{"formula": "rhombohedral GeSb2Se2Te2", "sg": "R3m, No. 160", "case": "2D slab, 1 layer", "xc": "r2SCAN+rVV10", "remark": "doubtful", "valence band maximum below the vacuum level [eV]": 5.15}
{"formula": "MoS2", "case": "Sb substituting for S in a sheet, 4.17% Sb", "xc": "HSE03", "remark": "doubtful: the k-mesh, or the interpolation on it, may be too coarse", "valence band maximum below the vacuum level [eV]": 5.76}
{"formula": "trigonal ZrPbBr6", "sg": "P312, No. 149", "case": "2D slab, 3 layers", "xc": "r2SCAN+D3(BJ)", "valence band maximum below the vacuum level [eV]": 7.21}
{"formula": "rhombohedral SnGeSTe", "sg": "R3m, No. 160", "case": "(11-20) surface plane, 4.2 Å film", "xc": "DFT-PBE", "valence band maximum below the vacuum level [eV]": 4.79}